{"compound": "CuAlSeS", "space_group": "I212121, #24", "method": "hybrid DFT (HSE06)", "κph(300 K) along a from HSE06 Boltzmann transport calculations [W m-1 K-1]": 4.99, "κL along b at 300 K (BTE, HSE06) [W m-1 K-1]": 4.63, "c-axis κl at T = 300 K obtained by solving the BTE at the HSE06 level [W m-1 K-1]": 5.09, "phonon mean free path at which the normalized cumulative κL reaches 0.5 (BTE with HSE06, T = 300 K) [nm]": 141.2, "κL,avg (300 K, isotopically pure, BTE, HSE06) [W m-1 K-1]": 4.94, "proportion of heat-carrying phonon scattering due to 4-phonon interactions at 300 K (Peierls-Boltzmann equation, HSE06 hybrid functional) [%]": 13.9}
{"compound": "TiMo3(121)", "space_group": "Immm, #71", "method": "DFT (r2SCAN)", "vacuum work function [eV]": 3.88}
{"compound": "ditantalum boride (Ta2B)", "space_group": "I4/mcm, #140", "method": "G0W0 from r2SCAN", "hot-electron lifetime at 2 eV (G0W0) [fs]": 10.4, "λ_IMFP of electrons at an energy of 2 eV (G0W0) [nm]": 6.7, "λ_IMFP of electrons at an energy of 5 eV (G0W0) [nm]": 1.1, "hot-hole lifetime at 2 eV (G0W0) [fs]": 9.3, "hole λ_inel (2 eV, G₀W₀) [nm]": 2.3}
{"compound": "Fe5Pt4", "space_group": "I4/mmm, #139", "method": "DFT (r2SCAN)", "net magnetization [Bohr magnetons per atom]": 1.88}
{"compound": "Cs12Rb", "space_group": "Im-3, #204", "method": "DFT (r2SCAN)", "average volume per atom [Å³/atom]": 122.9}
{"compound": "CsCl-type nickel monoaluminide", "method": "DFT (r2SCAN)", "formation energy from the elements [eV atom⁻¹]": -0.68, "observed": "formation enthalpy = -117.6 kJ/mol (298 K, solid alloy from solid Ni and Al)"}
{"compound": "double perovskite barium indium niobate", "method": "r2SCAN with the gap of HSE06, with independent particles", "largest principal refractive index in the long-wavelength limit": 2.07, "Wemple–DiDomenico oscillator energy [eV]": 9.1}
{"compound": "TaNbReB4", "space_group": "Imm2, #44", "method": "DFT (r2SCAN)", "shear modulus [GPa]": 184, "modulus of elasticity in tension [GPa]": 460}
{"compound": "Sr9Cu2Zn4O14", "space_group": "C2/m, #12", "method": "DD-r2SCANH with spin-orbit coupling", "calculated band gap [eV]": 4.61}
{"compound": "Sc2Ni6C", "space_group": "P4/mmm, #123", "method": "DFT (r2SCAN)", "average volume per atom [Å³/atom]": 11.8}
{"compound": "Mg3MnNi8(01-18)", "space_group": "R3m, #160", "method": "DFT (r2SCAN)", "surface energy σ [J/m²]": 1.91}
{"compound": "ZnInAsSe", "space_group": "Pmn21", "system": "temperature: 300, mass of: In, mass: 25.0", "method": "Boltzmann equation in r2SCAN, with In's mass set to 25", "coherence fraction κC/(κP + κC) at 300 K from r2SCAN BTE calculations with one element's mass modified [%]": 0.74, "relative weight of four-phonon processes in the scattering of heat-conducting phonons at 300 K after changing the mass of one atomic species (r2SCAN Boltzmann transport) [%]": 13.3, "mean free path Λ50 at which the normalized cumulative κ_lat reaches 0.5 (r²SCAN BTE, one element's mass modified, T = 300 K) [nm]": 140.4, "lattice thermal conductivity along the a axis at 300 K from the Boltzmann transport equation in r2SCAN with the atomic mass of one element changed [W m-1 K-1]": 11.02, "κl,b (300 K, BTE, r2SCAN, mass substitution on one element) [W m-1 K-1]": 12.16, "κph ∥ c (300 K, phonon BTE, DFT-r2SCAN, modified mass for one element) [W m-1 K-1]": 10.63}
{"compound": "Sc6FeSb2(21-30)", "space_group": "P-62m, #189", "method": "DFT (r2SCAN)", "surface energy σ [J/m²]": 1.11}
{"compound": "Mg3Pd4Bi", "space_group": "R-3m, #166", "method": "r2SCAN, from the optical spectrum", "intraband plasma frequency [eV]": 5.00}
{"compound": "monoclinic disilver carbonate(10-1)", "method": "r2SCAN+rVV10", "surface energy σ [J/m²]": 0.38}
{"compound": "Cu3Sn", "space_group": "Cmcm, #63", "method": "G0W0 from r2SCAN", "λ_IMFP of electrons at an energy of 5 eV (G0W0) [nm]": 3.32}